DFT results

formula	case	method	remark	result
β-Si3N4(0001) with 6.0 NH2 and 6.0 NH per nm²	N atom (in a molecule with no bond to the surface; bonded to 2 C and Zr; accepting an H bond from N; one of 3 alike) of intact adsorbed ZrCp(NMe2)3, coverage 0.67 per nm²	r2SCAN+rVV10	-	d_N-C 1.45 Å; d_N-Zr 2.07 Å; accepted H-bond length (H···acceptor, N donor) 2.31 Å; z − z(top heavy atom of the adsorbate-free surface) 3.0 Å
pristine Al(111)	N atom (bonded to 2 C and Ti; one of 2 alike) of intact adsorbed Ti(NMe2)4, adsorption density 0.91 nm⁻²	r2SCAN+rVV10	partly dissociated, with a bond stretched by over 18%	d_N-C 1.45 Å; d_N-Ti 1.91 Å; z − z(top heavy atom of the adsorbate-free surface) 4.0 Å
bare GaAs(110)	N atom (bonded to 2 C, and to Ga of the surface) of intact adsorbed Sn(NMe2)4, coverage 0.74 per nm²	r2SCAN+rVV10	partly dissociated, with a bond stretched by over 18%	d_N-C 1.47 Å; length of the N-Ga bond to the substrate 2.02 Å; z − z(top heavy atom of the adsorbate-free surface) 1.7 Å
amorphous Al2O3 with 7.2 OH per nm²	N atom (bonded to 2 C and Zr, and to Al of the surface) of intact adsorbed Zr(NMe2)4, coverage 0.45 per nm²	r2SCAN+rVV10	one small patch, and a learned potential made the glass; the surface is metastable, as it has a lower form; at best metastable, as a reacted form is lower	d_N-C 1.47 Å; d_N-Zr 2.32 Å; length of the N-Al bond to the substrate 1.95 Å; z − z(top heavy atom of the adsorbate-free surface) 0.1 Å